Calculations on a suspended (100)-oriented film, 0.22 nm in thickness, of TaN (Fm-3m) (1 monolayer, 300 K, transport along [001]) with r²SCAN (remark: not checked against measurements; magnetic here, unlike the bulk, perhaps spuriously) yield a Sharvin conductance per unit width of 4.66 G₀/nm, a ballistic conductance normalised to cross-sectional area of 1.64 ×10¹⁵ S/m², a ballistic conductance per unit area relative to bulk of 1.10, a CRTA conductivity divided by the bulk value at identical τ of 0.760 and a ratio of majority-spin to total ballistic conductance of 53 %. Calculations on Mg-doped wurtzite ZnS with Mg on 25% of cation sites (0 GPa, Zn36Mg12S48 quasirandom supercell, single configuration) with LDA (remark: not checked against measurements) yield a kt² of 1.1 %.